First-principles data

[r2SCAN meta-GGA] NbFe₃B₂ (Cmmm, orthorhombic): interband part of Im ε(ω) at a photon energy of 0.5 eV = 72, interband part of Im ε(ω) at a photon energy of 0.75 eV = 61, interband part of Im ε(ω) at a photon energy of 1 eV = 41, interband part of Im ε(ω) at a photon energy of 1.25 eV = 32, interband part of Im ε(ω) at a photon energy of 1.5 eV = 26, interband part of Im ε(ω) at a photon energy of 2 eV = 22
[r2SCAN meta-GGA] Cu6Au2Al (C2/m): interband part of Im ε(ω) at a photon energy of 3 eV = 8.1, interband part of Im ε(ω) at a photon energy of 5 eV = 5.5